Simulation summary

CSiO₄ in C222₁, orthorhombic | MACE-MPA-0 (machine-learned potential) | E_f: -1.96 eV atom⁻¹
Pd₃Cu₃Sn₂ in R3m, rhombohedral | GGA-PBE | E_f: -0.25 eV atom⁻¹
MnFe₂ in C2/m, monoclinic | MACE-MPA-0 (machine-learned potential) | E_f: 0.05 eV atom⁻¹
SrIn₂ in P6/mmm, hexagonal | DFT-LDA (remark: doubtful: it relaxed to a cell whose proportions differ from the given one's by over 8%) | E_f: -0.53 eV atom⁻¹
InS (indium(II) sulfide) in P6₃/mmc, hexagonal | GGA-PBEsol | E_f: -0.42 eV atom⁻¹; vs measured: InS (Pnnm): formation enthalpy -33 kcal/mol (298 K)
spinel cobalt(II,III) sulfide | r²SCAN (remark: doubtful: it includes the strain energy of another functional's geometry) | E_f: -0.50 eV atom⁻¹; vs measured: formation enthalpy -347.5 kJ/mol, or -0.5145 eV/atom (linnaeite, 298 K)
Ga₃AlN₄ in P3m1, trigonal | DFT-LDA (remark: doubtful: it includes the strain energy of another functional's geometry) | E_f: -0.95 eV atom⁻¹
Mg₂HgSTe₂ in P3m1, trigonal | r²SCAN | E_f: -0.84 eV atom⁻¹
Co2NiCu in R3m | SCAN (remark: doubtful: it includes the strain energy of another functional's geometry) | E_f: 0.03 eV atom⁻¹
RuNi in Pm3̄m, cubic | RPBE (remark: doubtful: it includes the strain energy of another functional's geometry) | E_f: 0.27 eV atom⁻¹
SnWTe₈ in P422, tetragonal | GGA-PBEsol | E_f: 0.05 eV atom⁻¹
GeSn₃O₄, 2D slab | PW91 | E_f: -1.28 eV atom⁻¹
HfNbMo₂ in P2/m, monoclinic | SevenNet-l3i5 (machine-learned potential) | E_f: -0.01 eV atom⁻¹
LiAsSe2 in C2/m, started as C2/m | GGA-PBEsol | E_f: -0.55 eV atom⁻¹
Pb₂ZrRuO₆ in P4/mmm, tetragonal | PW91 (remark: doubtful: it includes the strain energy of another functional's geometry) | E_f: -1.70 eV atom⁻¹
TiVO₄ in I4₁md, tetragonal | r²SCAN (remark: doubtful: it includes the strain energy of another functional's geometry) | E_f: -2.96 eV atom⁻¹
2H-zinc monosulfide, input structure: wurtzite (B4) | GGA-PBEsol | E_f: -0.82 eV atom⁻¹; vs measured: ZnS (phase not stated): formation enthalpy -206 kJ/mol (298 K)
RbLiTaNbO₆ in R3m, rhombohedral | GGA-PBEsol | E_f: -2.59 eV atom⁻¹
KNi₂PBr in I4mm, tetragonal | GGA-PBE | E_f: -0.48 eV atom⁻¹
Ni₄TiGeO₈ in F4̄3m, cubic | r²SCAN (remark: not the ground state) | E_f: -1.80 eV atom⁻¹
Ru₂Nb₃N₅ in R3̄m, rhombohedral | PET-MAD-S 1.6 (machine-learned potential) | E_f: -0.56 eV atom⁻¹
TiReS₂Se₂, 2D slab | rSCAN (remark: doubtful: it includes the strain energy of another functional's geometry) | E_f: -0.89 eV atom⁻¹
GePb₆C₇ in R3m, rhombohedral | PET-MAD-S 1.6 (machine-learned potential) (remark: doubtful: it includes the strain energy of another functional's geometry) | E_f: 1.29 eV atom⁻¹
Hf6AlSiC4 in P-6m2 | MACE-MPA-0 (machine-learned potential) | E_f: -0.87 eV atom⁻¹